Computed values

When KFeF6 [R-3] (at the lattice parameters of KOsF6) is calculated with DD-r2SCANH, the largest spin moment on one atom is 3.276 μB.
When HfCrRuAl [F-43m] (spins tetrahedral) is calculated with DFT (LDA), the largest spin moment on one atom is 2.322 μB and the energy relative to the parallel start is 144.6 meV per Cr atom.
We ran DFT-HSE06 on Ba2UMnS6 [Fm-3m] (+0.5% uniaxial strain along [110]) and found that its largest spin moment on one atom is 4.221 μB.
When GdYO4 [C2/m] (C2/m configuration, 64% heteroatomic pairs) is calculated with DFT-HSE06, the largest spin moment on one atom is 6.842 μB.
We ran WC on Cu2MnSiS3Se [Cm] (under 2.5 GPa pressure) and found that its largest spin moment on one atom is 4.078 μB.
We ran DFT-PBEsol on PbMn2Cl6 [P-31m] and found that its largest spin moment on one atom is 4.400 μB.
We ran HLE17 on C5H13Cl3N2Mn [P2_1] and found that its largest spin moment on one atom is 4.558 μB.
When V2Nb2S5Se3 [Pm] (↑↓↑↓ spin stacking of (001) planes) is calculated with HSE06+D3(BJ), the largest spin moment on one atom is 1.672 μB.
We ran r2SCAN+rVV10 on BaVI4 [P2/m] and found that its largest spin moment on one atom is 2.669 μB.
When Nb9Fe2Co2Si [I4/mcm] is calculated with DFT-PBE, the largest spin moment on one atom is 1.640 μB.
We ran DFT-HSE06 on Sr2FeAsO6 [I4/m] (spins alternating (001) planes) and found that its largest spin moment on one atom is 4.167 μB and its median energy of the optical transitions is 9.609 eV.
When Mg2RuFeO6 [R3] (R3 order with 77% unlike pairs) is calculated with DFT-r2SCAN (remark: doubtful), the largest spin moment on one atom is 4.034 μB.
When Zn2CrAl3O8 [R-3m] is calculated with PBEsol+SOC, the largest spin moment on one atom is 2.803 μB and the largest orbital moment on one atom, in size is 0.027 μB.
When Ba4NiSbO8 [Cmmm] is calculated with DFT-PBEsol, the largest spin moment on one atom is 0.775 μB.
When HfV3O6 [R-3] (at the lattice parameters of HfNb3O6) is calculated with DFT-HSE06, the largest spin moment on one atom is 1.881 μB.
When americium dioxide [Fm-3m] is calculated with DFT-r2SCAN, the largest spin moment on one atom is 5.345 μB.
We ran optB88-vdW+U+SOC on LaCuF6 [R-3] and found that its largest spin moment on one atom is 1.156 μB and its largest orbital moment on one atom, in size is 0.106 μB.
When Sr2CuF6 [Cmce] is calculated with DFT-r2SCAN, the largest spin moment on one atom is 0.754 μB.
When MnHfF6 [Fm-3m] (spins parallel) is calculated with N12, the largest spin moment on one atom is 4.568 μB.
We ran WC on MgMnSe2 [P-4m2] (under 3 GPa pressure) and found that its largest spin moment on one atom is 4.146 μB.
We ran DFT-HSE06 on BaVAs2O8 [C2/m] (+1% biaxial strain in (001), no Poisson relaxation) and found that its largest spin moment on one atom is 0.987 μB.
When cerium fluorosulfide [P4/nmm] is calculated with DFT-HSE06, the largest spin moment on one atom is 0.973 μB.
When Sr3MgFe2O9 [P-3m1] (biaxially strained by -3% in the (0001) plane) is calculated with vdW-DF-C09, the largest spin moment on one atom is 2.127 μB.
When alpha-O [C2/m] (-1% uniaxial strain along [010]) is calculated with HISS, the largest spin moment on one atom is 0.661 μB.
We ran DD-r2SCANH on A-gadolinium oxide (biaxially strained by +1.5% in the (10-10) plane) and found that its largest spin moment on one atom is 6.803 μB.
When MnFe2MgN [P4/mmm] (biaxially strained by -1% in the (001) plane) is calculated with sX-LDA, the largest spin moment on one atom is 3.936 μB.
When Cs2CuMnI5Cl [Fmm2] (up-up-down magnetic order) is calculated with PBEsol+U, the largest spin moment on one atom is 3.936 μB and the energy relative to the parallel start is 5.163 meV per Mn atom.
When Cs2RbCuF6 [Fm-3m] is calculated with DFT (LDA), the largest spin moment on one atom is 1.103 μB.
We ran DFT (LDA) on manganese selenide [P6_3/mmc] (at the lattice parameters of MnTe) and found that its largest spin moment on one atom is 4.040 μB.
When NiAg2Mn2O6 [R3] is calculated with DFT-PBEsol, the largest spin moment on one atom is 2.678 μB.
When SrCaNi4F12 [C2/m] (biaxially strained by -1% in the (001) plane) is calculated with DFT-HSE06, the largest spin moment on one atom is 1.790 μB, the energy relative to the unstrained cell is 1.122 meV/atom and the mean in-plane stress, positive in tension is -1.068 GPa.
We ran DFT-HSE06 on Gd2Mn2O7 [C2/m] (uniaxial [100] strain of -2.4%) and found that its largest spin moment on one atom is 6.864 μB.